DFT results

Formula, Space group, System, Method, Remark, ¹⁷⁵Lu isotropic hyperfine parameter a [MHz], Anisotropic ¹⁷⁵Lu hyperfine constant b (A∥ = a + 2b) [MHz]
monoclinic HfO₂, P2₁/c, "defect pair of lutetium incorporated on the hafnium sublattice and aluminum incorporated on the hafnium sublattice (Lu_Hf–Al_Hf), charge -1, spin 1/2, about C1 symmetry, nucleus: Lu with 7 O at 2.13 to 2.57 Å, part of the defect, 2.57 Å from the atom with the most spin", r2SCAN on HSE06 geometries, this charge is never the stable one; the isotropic part lacks core polarization, 43.6, 10.6